Calculated properties

SnCeCs₂Se₄ in #10 | r2SCAN+rVV10 | formation energy: -1.42 eV/atom
IrTa in #11 | DFT-r2SCAN | interband ε2 (3 eV): 21 | interband ε2 (5 eV): 17
NaLiCuH3 in P21/m | r2SCAN shifted to the HSE06 gap | refractive index at long wavelengths: 1.97 | electronic permittivity: 3.88 | refractive index at 589 nm: 2.08 | birefringence at long wavelengths: 0.308 | birefringence at 589 nm: 0.423 | Abbe number: 11
ScCoF₅ in #15 | r2SCAN+U | magnetic moment: 0.00 μB/atom
Ag₃OF in #12 | DFT-r2SCAN | elastic constant (C46): 3.2 GPa
SnK₃Br₆ in #148 | r2SCAN+rVV10 | formation energy: -1.47 eV/atom
BaAu2F8 in I-4 | DFT-r2SCAN | elastic constant (C16): -4.7 GPa
Pd₂Rh₅Fe in #139 | DFT-r2SCAN | reflectance (450 nm): 75 % | reflectance (550 nm): 76 % | reflectance (633 nm): 78 % | reflectance (650 nm): 78 %
Nb5In2 in C2/m | DFT-r2SCAN | formation energy: -0.03 eV/atom
SrMg2Au4 in I4/mmm | DFT-r2SCAN | shear modulus: 29.0 GPa | Young's modulus: 77.5 GPa | Poisson ratio: 0.34 | density: 10.7 g/cm³ | hydrostatic bulk modulus: 78.4 GPa | universal anisotropy index: 0.53
TaLiSe₃ in #5 | r2SCAN with spin–orbit coupling | valence spin splitting: 84 meV | valence spin splitting coefficient α: 0.63 eV Å | conduction spin splitting: 5 meV | conduction spin splitting coefficient α: 0.06 eV Å
Pb2(SO4)F2 in C2/c | r2SCAN shifted to the HSE06 gap | refractive index at 589 nm (along b): 1.90 | refractive index at 589 nm (along c): 1.90 | refractive index at 589 nm (perpendicular to the bc plane): 1.92 [observed: refractive index 1.897 (grandreefite, single crystal, at 589 nm, greatest principal value)]